Y2Cu2O5 (Pna21) by a study of an altermagnet's splitting in HSE06 (with r²SCAN's k-mesh correction) (remark: from a coarse k-mesh) -> HSE06-calculated average altermagnetic (AM) splitting of opposite-spin bands 0.005 eV
CaNi2 (No. 194) by DFT (PBE) -> ΔEf -0.17 eV/atom
NbAl (Fd-3m) by DFT (PBE) -> net magnetization 0.00 Bohr magnetons per atom
Eu3SbBr3 (No. 221) by DFT (r2SCAN) -> crystallographic density Dx 5.39 g cm⁻³, energy relative to the most stable decomposition products 9 meV per atom, cohesive energy 3.82 eV/atom, N(EF) 0.03 per eV per atom